Compound & System & Method & Remark & Transition-state energy relative to the separately adsorbed reactants [eV] \\
\hline
reaction Ru(acac)2(CO)2* + H* → Ru(acac)(CO)2* + Hacac* on Ru(0001) precovered with 5.0 H per nm² & 1.59 nm² cell, Hacac: acetylacetone (enol), acac: acetylacetonate & rev-vdW-DF2 & this method missed its lab check on clean surfaces' barriers; the search may have missed a lower arrangement of the layer; only an estimate, as no saddle converged & 1.32 \\
reaction MoO$_2$Br$_2$* + Si* → MoO$_2$Br* + SiBr* on the Mo(111) surface & - & optB88-vdW//rev-vdW-DF2 & the same calculation in rev-vdW-DF2 missed its lab check; a reactant or product has no intact minimum & 0.91 \\